Simulation summary

According to PBEsol ΔSCF on r2SCAN+rVV10 geometries, an N atom (bonded to 2 C and Mo, and to Hf of the surface) of intact adsorbed Mo(NMe2)4 on non-crystalline HfO2 carrying 6.7 OH per nm² of surface (coverage 0.84 per nm²) (remark: not checked against measurements; one small patch, and a learned potential made the glass; a lower magnetic state wasn't used; at best metastable, as a reacted form is lower) has a core-level N 1s binding-energy shift (relative to N bonded to 2 C and Mo in gaseous Mo(NMe2)4) of -0.90 eV.

At the r2SCAN ΔSCF on r2SCAN+rVV10 geometries level, an N atom (bonded to 2 C and Zr) of intact adsorbed ZrCp(NMe2)3 on surface of dried amorphous SiO2, with exposed Si atoms under strain and 1.4 free OH per square nanometre (coverage 0.69 per nm²) (remark: not checked against measurements; one small patch, and a learned potential made the glass; the surface is metastable, as it has a lower form; partly dissociated, with a bond stretched by over 18%; at best metastable, as a reacted form is lower) shows a core-level N 1s binding-energy shift (relative to N bonded to 2 C and Zr in gaseous ZrCp(NMe2)3, a mean over 3 such atoms) of 1.66 eV, an initial-state part of the N 1s shift (relative to N bonded to 2 C and Zr in gaseous ZrCp(NMe2)3, a mean over 3 such atoms) of 2.38 eV and a final-state (screening) part of the N 1s shift (relative to N bonded to 2 C and Zr in gaseous ZrCp(NMe2)3, a mean over 3 such atoms) of -0.72 eV.